Simulation summary

HSE06-D3(BJ)//r2SCAN+rVV10 predicts that the reaction Hf(dmae)* + 3 F* → Hf vacancy + HfF3(dmae)(g) (dmae = 2-dimethylaminoethoxide) at a top Hf atom (originally bonded to 6 F; already out on the surface, 6.3 Å from its lattice site) on surface-fluorinated monoclinic HfO<sub>2</sub>(-111) (F coverage: 18.3 atoms/nm²) (rebuilt surface, 1.31 nm² simulation cell) (remark: not checked against measurements; the surface has many rebuilt forms, and lower ones may exist; the surface is metastable, as it has a lower form) has an energy change on desorption of the etch product of 2.88 eV.